Calculated properties

Within RPBE//rev-vdW-DF2, the reaction N2H4* → 2 NH2* on Mo(110) precovered with 1.7 PhEt per nm² (1.75 nm² cell, PhEt: ethylbenzene) (remark: the search may have missed a lower arrangement of the layer; the clean surface's cell may differ in width) is found to have an energy of the transition state less that on the clean surface, both relative to the gas of 0.62 eV.